{"formula": "adsorbate-free Cu(111)", "case": "surface Cu atom (bonded to 9 Cu, and to C of the adsorbate; level with the adsorbate-free surface's top heavy atom; one of 2 alike) beside intact adsorbed 3-hexyne, areal coverage of 0.67 per square nanometer", "xc": "PBEsol ΔSCF on r2SCAN+rVV10 geometries", "remark": "its lab check passed, but had no case like this", "E_B(Cu 2p3/2) (E_F = 0, calibrated to one experimental line) [eV]": 932.74, "Cu 2p3/2 CLS relative to the substrate component [eV]": -0.08}